First-principles data

CaZn2Al2 (I4/mmm)
functional: r2SCAN
electronic DOS in a window of about ±0.2 eV centered on the Fermi energy: 0.330 states/eV per atom